First-principles data

compound; space group; case; functional; remark; solution energy (without zero-point energy) [eV]; solution energy (with zero-point energy) [eV]
hexagonal ZrB₂; #191; H interstitial, lowest-energy site, H coordinated by 1 B, relative to gas-phase H₂; DFT (r2SCAN); not checked against measurements; 1.44; 1.57